Simulation summary

formula; space group; theory; calculated energy band gap [eV]
ZnSnAsSb; I212121, No. 24; HSE; 0.26
ScGaSe2O6F2; Pm, No. 6; DSH; 6.37
Sc2SbS; R-3m, No. 166; HSE; 0.00
Mg6InSn; P-6m2; v2-sregTM; 0.00